- amorphous In-Zn oxide (In:Zn = 1:2), In atom (bonded to 5 O; 3.37 Å from the defect) at interstitial H (charge +1; as a hydroxyl; nearest metals Zn at 2.3 Å, Zn at 2.4 Å, Zn at 2.6 Å, Zn at 2.6 Å and Zn at 2.6 Å): LAK on r²SCAN geometries (remark: such values missed their lab check, which had only other elements; a learned potential made the glass; the sign means little, as η is near 1) ¹¹⁵In C_Q -286 MHz
- solution-phase reaction H2O + Ge(GeH3)2(OGeH3)2 → GeH4 + Ge(OH)(GeH3)(OGeH3)2 (solvent: water), undissociated species, c = 1 mol/L, pure H2O as implicit solvent only: r²SCAN-D4/SMD//B3LYP-D4 (remark: checked against only a few measurements) ΔrG(25 °C) -25.4 kJ mol⁻¹
- hydroxylated α-cristobalite SiO2(101) (single silanols, 4.9 OH/nm²), band of the Si-O stretch of O bonded to Mo and Si (mixed with the symmetric Mo-O stretch of O bonded to Mo; Mo-O stretch of O bonded to Mo and Si; one mode per cell) at the reacting site after the step O-SiMe3* + MoO2Cl2 → O-MoO2Cl* + SiMe3Cl (earlier: SiMe3(NMe2) binds at O-H and loses NMe2 as HNMe2), 1.6 nm² supercell: r²SCAN+rVV10 (remark: not checked against measurements; the product may have lower forms) out-of-plane IR intensity per cell 280 km/mol
- gaseous Co(CO)(NO)(SMe2), name: carbonyl(dimethyl sulfide)(nitrosyl)cobalt: binary-encounter-Bethe (BEB) theory on G0W0 levels//ωB97X-D3(BJ) (remark: not checked against measurements; spin-contaminated) total electron impact ionisation cross-section at 50 eV 18.6 Å², total electron impact ionisation cross-section at 70 eV 20.2 Å², total electron impact ionisation cross-section at 100 eV 20.4 Å², total electron impact ionisation cross-section at 200 eV 17.3 Å², total electron impact ionisation cross-section at 500 eV 10.9 Å², total electron impact ionisation cross-section at 1000 eV 6.80 Å²